Computed values

Task: estimate the r2SCAN meta-GGA result for an In atom (bonded to 5 O; 3.78 Å from the defect) at an O vacancy (charge +2; the missing O was bonded to 1 In and 3 Zn; nearest metals Zn at 1.8 Å, Zn at 2.0 Å, In at 2.7 Å, Zn at 2.7 Å and In at 3.3 Å) in amorphous InZnO_x (In/Zn = 2/1) (remark: not checked against measurements; a learned potential made the glass; without the cell's charged background, about 0.2 eV higher per unit of positive charge; with the core hole its sign may differ).
Answer: initial-state In 1s binding energy relative to the average for indium in the defect-free film 0.32 eV and defect-induced initial-state shift in the In 1s binding energy of the same atom 0.22 eV